Compound & System & Functional & Remark & VBM depth below vacuum [eV] \\
\hline
CuC₂NH₂Br & tellurium on the bromine site in a sheet, dopant: Te, 25% & MGGAC & doubtful & 4.44 \\